Computed values

formula  system  method  remark  smallest bond length d(Al–O) [Å]  d$_{max}$(Al–O) [Å]  surface–adsorbate Al–Br bond length [Å]
clean α-Al$_{2}$O$_{3}$(0001)  surface Al atom (bonded to 3 O, and to Br of the adsorbate; 0.4 Å above the adsorbate-free surface's top heavy atom; one of 3 alike) beside reacted SiBr4 (split into Br3Si (on Al and O) and Br (on Al)), adsorbed at a surface density of 0.73 × 10¹⁴ per cm²  r²SCAN+rVV10  other products may be lower  1.70  1.81  2.44